Computed values

hydrogen interstitial near the heterointerface of an amorphous Al2O3 film on amorphous InGa3Zn2O8, within amorphous InGa3Zn2O8, 3.0 Å off interface 2, attached to 1 O in charge state q = +1, to 1 Ga and 1 In in charge state q = -1; TASK (remark: one site in one model; one charge is only metastable; the glass itself may hold the carrier; not converged with the cell's size; its depth differs with its charge; the same calculation in HSE06 missed its lab check); transition level above valence band of amorphous InGa3Zn2O8 (+1/-1): 2.94 eV